First-principles data

At the PBEsol+D3 level, AlBN2 in P-4m2, #115 (+2% biaxial strain parallel to (100)) shows a CBM effective mass of 0.41 mₑ.
According to PBE+D3, Ga2SeS in P63mc, #186 (uniaxial strain ∥ [1-100]: +1%) has a CBM effective mass of 0.15 mₑ.
According to PBEsol+D3, Mg3H4O5 in P-3m1, #164 has a CBM effective mass of 0.41 mₑ.
At the RPBE level, CdHgBr4 in C2/m, #12 shows a CBM effective mass of 0.32 mₑ.